DFT results

Crystal & Space group & Theory & Result \\
\hline
cubic CaPd3 & No. 221 & r2SCAN & density 8.73 g/cm^3; energy relative to competing phases 47 meV atom⁻¹; cohesion energy 4.12 eV per atom; DOS(EF) 0.72 per eV per atom \\
cubic perovskite RbHgF3 & - & r2SCAN & density 6.09 g/cm^3; energy relative to competing phases 11 meV atom⁻¹; cohesion energy 2.93 eV per atom \\
BCl3 at a process temperature of 100 °C & - & B3LYP-D3(BJ) & ΔEr on the oxide surface -0.72 eV \\
rhombohedral hafnium nitride iodide (HfNI) & No. 166 & r2SCAN+rVV10 & V/N 20.6 Å³ per atom \\